DFT results

Task: estimate the HSE06 result for an As dangling bond (backed by two Ga) with S in place of the As near the interface of Al2O3 on As-terminated GaAs(001) (0.7 Å into the GaAs from interface 1, the upper As-terminated (001) face of GaAs against Al2O3) (remark: one site in one model; this method missed its lab check).
Answer: isotropic hyperfine coupling constant A_iso of the 75As nucleus with the most spin density, charge state +1 102.6 MHz